Calculated properties

SrGaTaS5 in C2/c
functional: SevenNet-l3i5 (machine-learned potential)
remark: without LO-TO splitting
highest Γ-point phonon frequency: 455 cm⁻¹

BeO2 in Pa-3
functional: AM05
remark: without LO-TO splitting
highest Γ-point phonon frequency: 948 cm⁻¹

CoPt2Cu in P4/mmm, no. 123
functional: EAM (force field)
remark: without LO-TO splitting
highest Γ-point phonon frequency: 245 cm⁻¹

cubic perovskite BaOsO3, 16 GPa
functional: CHGNet 0.3.0 (machine-learned potential)
remark: without LO-TO splitting
highest Γ-point phonon frequency: 585 cm⁻¹

Pb3CaTe4 in Cmmm, no. 65
functional: GGA-PBEsol
remark: without LO-TO splitting
highest Γ-point phonon frequency: 163 cm⁻¹

ZrPbTe in P4/nmm, no. 129
functional: PET-OMAD-S (machine-learned potential)
remark: without LO-TO splitting
highest Γ-point phonon frequency: 199 cm⁻¹

BaCa2La in P4/mmm
functional: r2SCAN meta-GGA
remark: without LO-TO splitting
highest Γ-point phonon frequency: 142 cm⁻¹

MgZrCuZn in F-43m, no. 216
functional: PET-MAD-S 1.6 (machine-learned potential)
remark: without LO-TO splitting
highest Γ-point phonon frequency: 271 cm⁻¹

In4N2PAs in Pm
functional: HSE06 hybrid DFT
remark: without LO-TO splitting
highest Γ-point phonon frequency: 509 cm⁻¹

SrBiS2Cl in C2/m, no. 12
functional: HSE06 hybrid DFT
remark: without LO-TO splitting
highest Γ-point phonon frequency: 309 cm⁻¹

Nb2Pb in I4/mmm
functional: HSE06 hybrid DFT
remark: without LO-TO splitting
highest Γ-point phonon frequency: 212 cm⁻¹

CdSiBi2 in I-42d, no. 122
functional: DFT-LDA
remark: without LO-TO splitting
highest Γ-point phonon frequency: 305 cm⁻¹

ZnSc2Zr in P4/mmm, no. 123
functional: PET-MAD-S 1.6 (machine-learned potential)
remark: without LO-TO splitting
highest Γ-point phonon frequency: 193 cm⁻¹

Pb6S5 in C2/m, no. 12, under biaxial strain of -1% in the (001) plane
functional: r2SCAN meta-GGA
remark: without LO-TO splitting
highest Γ-point phonon frequency: 229 cm⁻¹

Sn2PbSiO8 in Cmm2
functional: PET-OMAD-S (machine-learned potential)
remark: without LO-TO splitting
highest Γ-point phonon frequency: 746 cm⁻¹

WMoO6 in R3m, no. 160, 4 GPa
functional: r2SCAN meta-GGA
remark: without LO-TO splitting
highest Γ-point phonon frequency: 1087 cm⁻¹

La3YBi4 in Cmmm, no. 65
functional: MACE-MPA-0 (machine-learned potential)
remark: without LO-TO splitting
highest Γ-point phonon frequency: 144 cm⁻¹

InGa2Al2P5 in I-4m2, on the lattice of InGa2Al2As5
functional: PET-MAD-S 1.6 (machine-learned potential)
remark: without LO-TO splitting
highest Γ-point phonon frequency: 412 cm⁻¹

Au2CoSnS4 in I-42m, no. 121
functional: PET-OMat-S (machine-learned potential)
remark: without LO-TO splitting
highest Γ-point phonon frequency: 289 cm⁻¹

GeTe2 in P2_1/c, no. 14
functional: rVV10
remark: without LO-TO splitting
highest Γ-point phonon frequency: 209 cm⁻¹

V2WMo in Fm-3m, at 3 GPa
functional: HSEsol
remark: without LO-TO splitting
highest Γ-point phonon frequency: 314 cm⁻¹

RuPd5 in P-62m, no. 189
functional: MACE-MPA-0 (machine-learned potential)
remark: without LO-TO splitting
highest Γ-point phonon frequency: 176 cm⁻¹

Sr2AsI in R-3m, no. 166
functional: CHGNet 0.3.0+D3(BJ) (machine-learned potential)
remark: without LO-TO splitting
highest Γ-point phonon frequency: 136 cm⁻¹

SnPbGe3Si3 in Pm, +2% biaxial strain in the (001) plane, other dimensions held
functional: r2SCAN meta-GGA
remark: without LO-TO splitting
highest Γ-point phonon frequency: 374 cm⁻¹